{"compound": "Ga vacancy near the interface of SiO2 on the polar faces of Al0.25Ga0.75N", "system": "3.9 Å into the Al0.25Ga0.75N from interface 2, the N face, (000-1), of Al0.25Ga0.75N against SiO2, at a site bonded to 4 N", "method": "HSE06", "remark": "one site in one model; this method missed its lab check", "energy of the 0/-1 transition level relative to the valence-band edge of Al0.25Ga0.75N [eV]": 1.48, "depth of the (0/-1) level below the Al0.25Ga0.75N conduction band minimum [eV]": 2.24, "defect level (0/-1) above EV of a-SiO2 [eV]": 2.41, "(0/-1) charge transition level below the CBM of amorphous SiO2 [eV]": 5.06}
{"compound": "near-interface Si dangling bond (three N neighbours) with an extra F, Si3N4 on polar-face Al0.25Ga0.75N", "system": "1.0 Å into the amorphous Si3N4 from interface 2, the N face, (000-1), of Al0.25Ga0.75N against Si3N4", "method": "TASK", "remark": "one site in one model; one charge is only metastable; the glass itself may hold the carrier; a lower structure may be missing; the carrier is trapped on other atoms nearby; the same calculation in HSE06 missed its lab check", "energy of the +1/0 transition level relative to the valence-band edge of Al0.25Ga0.75N [eV]": 0.23}